Computed values

crystal  space group  case  method  remark  result
zincblende Si0.5Ge0.5  F-43m, cubic  cobalt interstitial (Co(i)), an ordered alloy, charge 0, spin 3/2, about Td symmetry, nucleus: Si with 4 Ge at 2.41 to 2.44 Å and 1 Co at 2.44 Å, 2.44 Å from the atom with the most spin, mean of 4 alike  r²SCAN on HSE06 geometries  the isotropic part lacks core polarization  ²⁹Si isotropic hyperfine coupling constant -13.8 MHz; A_dip(²⁹Si) (A∥ = A_iso + 2A_dip) 0.75 MHz
Ru in place of one Si atom in the top plane of the Si/Ti-terminated C54-TiSi2(131) surface  -  axes a < b < c  BEEF-vdW on rescaled rev-vdW-DF2 geometries  the same calculation in rev-vdW-DF2 missed its lab check on pure metals  energy to replace one silicon atom with ruthenium using the elemental solids as reservoirs 0.89 eV; segregation energy E_seg with respect to the same type of site at a depth of 4.6 Å (negative if this site is favoured) -0.49 eV
P-decorated Σ13 [-111](431) symmetrical tilt boundary in fcc copper  -  substituted for Cu, areal solute concentration 1.02 atoms/nm²  LAK + Landauer transport  the same calculation in r2SCAN missed its lab check on pure metals' clean boundaries; may not be converged  change in specific resistance relative to the clean grain boundary 0.084 fΩ m²; area-specific resistance 0.230 fΩ m²; R̄ 21.0 %; G/A (Landauer) 0.9118 ×10¹⁵ S/m²
cleavage of ZrBr4* into ZrBr3* + Br* on a D0₂₃ ZrAl3(110) slab terminated by Al  -  -  RPBE//rev-vdW-DF2  -  forward activation barrier from the adsorbed reactant 0.62 eV; ETS relative to the gas-phase reactant -0.53 eV
fluorite CeO2  -  Mn atom occupying a Ce lattice site  DD-RSH-CAM  less sure for a partly filled d or f shell; r2SCAN misplaces the host's 4f levels; the carriers may be the host's own; a charge may not be stable; this method missed its lab check  (−1/−3) transition level above the valence band 3.12 eV; (−1/−3) transition level below the conduction band 2.01 eV
BAs (F-43m) at 3.12% C occupancy of the As site (1.1×10²¹ C atoms per cm³)  -  regularly spaced neutral dopants, constrained to the pristine r2SCAN cell, no SO coupling  LAK on r²SCAN geometries  not checked against measurements  ratio of free-hole concentration to dopant concentration 1
(11-20)-oriented α-AlF3  -  reaction AlBr* + F* + SiBr4(g) → AlBr2* + SiFBr3(g) at a top Al atom (originally bonded to 5 F), surface unit cell of 1.39 nm²  HSE06-D3(BJ)//r²SCAN+rVV10  not checked against measurements; a state may be metastable  reaction energy ΔE for taking up the ligand 0.28 eV
excess Cu atom in non-crystalline TaC  -  seeded in the largest open-volume sites and relaxed, site-averaged  RPBE on r²SCAN geometries  the same calculation in r2SCAN missed its lab check; a learned potential made the glass; other atoms move most in some hops; an estimate, as the glass settled further at some sites; the glass settled further at some sites; single hops understate the barrier to diffusion  solution energy at the transition state of the lowest-barrier hop (bulk Cu reference) 1.26 eV